alpha-alumina (space group R-3c), O(i)-C(Al), charge +2, spin 1/2, about C1 symmetry, nucleus: O with 1 O at 1.40 Å and 1 C at 1.41 Å, part of the defect, 2.08 Å from the atom with the most spin
functional: DD-PBE0 on HSE06 geometries
¹⁷O isotropic hyperfine coupling constant: -155 MHz
axial component of the ¹⁷O hyperfine tensor, (A∥ − A_iso)/2: -13.1 MHz
spin-up minus spin-down electron count in the atom's Voronoi cell: 0.075 electrons

tetragonal P42/nmc HfO2 co-doped with Sc on 12.5% of cation sites and F on 6.25% of anion sites, stress-free, one quasi-random Hf28Sc4O60F4 cell
functional: DFT (r2SCAN)
remark: the same calculation in r2SCAN+rVV10 missed its lab check; the tetragonal cell is distorted, and is tetragonal only on average
⟨ε^S⟩, static relative permittivity: 26.0
minimum principal value of the static relative permittivity tensor at fixed strain: 18.9
intermediate principal clamped static permittivity ε^S: 28.0
highest principal component of the static clamped-strain permittivity: 31.2

quartz-type germanium dioxide, V(O)-N(O), in the lowest form on its migration path
functional: DFT-PBEsol
remark: a rival form or path lies close; depends on the cell's size; not checked against measurements
algebraically smallest eigenvalue of Pij, the elastic dipole tensor, in the -1 charge state with EF at the valence-band edge (positive if the crystal expands): -6.8 eV
middle of the three eigenvalues of the elastic dipole P, charge state q = -1, Fermi level pinned at the VBM, P > 0 for expansion: -3.4 eV
largest principal value of the elastic dipole tensor in charge state -1 with the Fermi level at the VBM (positive for lattice expansion): -0.2 eV

bare a-InGaZnO4 surface, N atom (bonded to 2 C and Zr, and to Ga of the surface) of intact adsorbed Zr(NMe2)4, coverage 0.86 per nm²
functional: PBEsol ΔSCF on r2SCAN+rVV10 geometries
remark: not checked against measurements; one small patch, and a learned potential made the glass; partly dissociated, with a bond stretched by over 18%
N 1s BE shift vs. N bonded to 2 C and Zr in TDMAZ vapor: 1.11 eV

H in-diffusion at Si-terminated IrSi(011), axes b < a < c, 1.3 H atoms/nm², from its most stable site up to 2.15 Å deep to that 2.15 to 4.3 Å deep, no tunneling
functional: RPBE + harmonic transition-state theory on rescaled rev-vdW-DF2 geometries and vibrations
remark: not checked against measurements; a whole plane shifted sideways, so it may depend on the slab's size
log10 of the rate coefficient in 1/s at 200 °C: 9.2
log10 of the rate coefficient in 1/s at 300 °C: 9.8
log10 of the rate coefficient in 1/s at 400 °C: 10.3

gas-phase dissociative ionization e⁻ + Ni(CO)3(SMe2) → Ni(CO)3 + Me2S⁺ + 2 e⁻
functional: PBE0-D3(BJ)//ωB97X-D3(BJ)
remark: not checked against measurements
thermodynamic threshold energy at 0 K: 9.28 eV

amorphous In-Ga-Zn oxide (In:Ga:Zn = 1:1:4), O atom (bonded to 2 In and 1 Zn; 3.90 Å from the defect) at an O vacancy holding two H (charge +2; as one H on metal and a hydroxyl; the missing O was bonded to 1 In and 3 Zn; nearest metals Zn at 1.9 Å, Zn at 2.0 Å, Zn at 2.4 Å, In at 2.6 Å and Ga at 3.1 Å)
functional: HSE06 on r2SCAN geometries
remark: such values missed their lab check; a learned potential made the glass
nuclear quadrupole coupling constant C_Q of ¹⁷O: 5.18 MHz

diamond-cubic germanium (space group Fd-3m), point defect Ta(i)
functional: hybrid DFT (HSE06)
remark: an unsure finite-size correction; a lower state may be missing; a charge may not be stable; this method missed its lab check on levels
PL band width W(300 K) for electron capture by the +2 state: 0.15 eV

polar orthorhombic (Pca21) ZrO2 with Ga on 12.5% of the cation sites and F on 6.25% of the anion sites, stress-free, one quasi-random Zr28Ga4O60F4 cell, single domain, axis 1 the long one and 3 along the polarization as counted from fluorite
functional: DFT (LDA)
remark: not checked against measurements
elastic modulus C44: 73 GPa
elastic modulus C55: 48 GPa
elastic modulus C66: 93 GPa

methylated a-SiO2 (SiOCH model) with 2.8 Si-CH3 and 1.4 OH per nm², reaction [C4H12NSi]* + RuCpEt(CO)2 → [C4H12NSi]Ru(C5H5)Et(CO)* + CO (RuCpEt(CO)2 = dicarbonyl(cyclopentadienyl)(ethyl)ruthenium) at a full inhibitor layer of bis(dimethylamino)dimethylsilane (bound by SiMe2(NMe2)2 + H* → SiC4H12N* + C2H7N; 0.7 per nm²), 1.45 nm² cell
functional: HSE06-D3(BJ)//r2SCAN+rVV10
remark: not checked against measurements; from a constrained structure, not a true saddle; one patch of a glass that a learned potential made; the slab may have a lower form
transition-state energy relative to the separated reactants: 1.96 eV
activation barrier from the adsorbed state: 2.69 eV

Si-doped rutile TiO2 (1 Si replacing Ti in 8 formula units), (110) film clamped to the lattice of IrO2, space group Cm, the ideal rutile cell's axes a ≤ b
functional: DFT-PBEsol
remark: the same calculation in r2SCAN+rVV10 missed its lab check; for one orientation of the dopants; the cell is polar, so this may be a frozen ferroelectric's response; r2SCAN+rVV10 missed a lab check of how strain shifts anatase's soft mode; undoped rutile TiO2 comes out much too soft
soft-mode frequency along the a axis: 127 cm⁻¹
soft-mode frequency (E ∥ b): 127 cm⁻¹
polar soft-mode frequency ωSM along c: 200 cm⁻¹
relative weight of the soft mode in the phonon part of the permittivity (E ∥ a): 0.13
b-axis soft-mode contribution normalized to the b-axis ionic dielectric constant: 0.13
relative weight of the soft mode in the phonon part of the permittivity (E ∥ c): 0.11

gaseous GaI⁺, doublet, cation of: gallium monoiodide
functional: ωB97X-D3(BJ)
remark: the ion may have a lower form
net Hirshfeld charge on the Ga atom: 0.76 e
net Hirshfeld charge on the I atom: 0.24 e
integrated spin density on the Ga atom (Hirshfeld partitioning): 0.58
integrated spin density on the I atom (Hirshfeld partitioning): 0.42